Calculated properties

Compound & Space group & Functional & Remark & θD^el [K] \\
\hline
NaBiZr₂O₆ & C2/m & SevenNet-l3i5 (machine-learned potential) & - & 306.8 \\
zincblende SiGe & - & PET-OMAD-S (machine-learned potential) & - & 409.8 \\
YLuN₂ & P4/mmm & PET-MAD-S 1.6 (machine-learned potential) & - & 537.5 \\
ZrPbGeSiO₈ & I4̄ & MACE-MPA-0+D3(BJ) (machine-learned potential) & - & 481.6 \\
B2 TaMo & - & optB88-vdW & - & 320.8 \\
Ga3Al2PAs4 & Cm & PET-OMat-S (machine-learned potential) & - & 357.9 \\
AlInO₃ & C2/m & SevenNet-l3i5 (machine-learned potential) & - & 498.1 \\
Al₄HfZrO₁₀ & Amm2 & MACE-MPA-0 (machine-learned potential) & - & 554.2 \\
Ca₄Se₃S & Pm3̄m & PET-MAD-S 1.6+D3(BJ) (machine-learned potential) & - & 361.9 \\
SnSiO₄ & C2 & DFT-PBE & - & 264.1 \\
Sc₃InN₄ & Pm3̄m & DFT (r2SCAN) & - & 748.8 \\
AlGaP₂O₈ & C2 & DFT-PBEsol & - & 401.5 \\
Sc₂TiSiO₇ & Cm & DFT-PBE & - & 593.7 \\
PbGeSi₄C₄Sn₂ & Cm & PET-OMAD-S (machine-learned potential) & - & 297.0 \\
GaAl3Sb4 & Pm & DFT (LDA) & - & 284.3 \\
CrMoCN & P3m1 & DFT-PBE & doubtful & 850.5 \\
ZnHfO3 & C2/m & SevenNet-l3i5+D3(BJ) (machine-learned potential) & - & 349.6 \\
RuRh & P4/mmm & DFT-PBEsol & - & 554.3 \\
NiPtGeSi & Pmn2₁ & DFT-PBE & - & 329.6 \\
Nb6CdIn & Pm-3 & MACE-MPA-0 (machine-learned potential) & - & 312.9 \\
Na₂SnBi₅ & I4/mmm & MACE-MPA-0 (machine-learned potential) & - & 131.9 \\
Ga4CO4 & Cmc21 & MACE-MPA-0 (machine-learned potential) & - & 404.4 \\
AlAg₃ & Pm3̄m & DFT-PBE & - & 236.7 \\
ZnCdS2 & P-4m2 & PET-OMAD-S+D3(BJ) (machine-learned potential) & - & 268.6 \\
RuPt₂NiAl₄ & Pmmm & DFT (r2SCAN) & - & 371.4 \\
MgHg₃S₄ & P3m1 & r2SCAN+D4 & - & 179.7 \\
Na₂ClF & P4/mmm & MACE-MPA-0 (machine-learned potential) & - & 345.5 \\
FeIrCo₁₂ & R3̄ & SevenNet-l3i5 (machine-learned potential) & - & 416.5 \\
Mg₂GeZnO₄ & P2/m & MACE-MPA-0 (machine-learned potential) & - & 473.6 \\
W₂MoS₈O & Cmmm & PET-OMAD-S (machine-learned potential) & - & 353.9 \\
TiCrV₂O₈ & C2/m & SevenNet-0 (machine-learned potential) & - & 452.9 \\
NaLiS₃ & Cmc2₁ & MACE-MPA-0 (machine-learned potential) & - & 217.9 \\